LDA predicts that the CaLaPTe (11-20) surface in R3m (film thickness 10.8 Å) (remark: doubtful: it includes the strain energy of another functional's geometry) has a surface energy γ of 1.05 J m⁻². PBEsol predicts that Mg incorporated on the Zn sublattice (Mg_Zn) (site 3 of 3) in Sr5Zn6 intermetallic in C2/m (1 in every 18 substituted) has a D(E) averaged from about 0.4 eV below to about 0.4 eV above E_F of 0.831 states/eV per atom.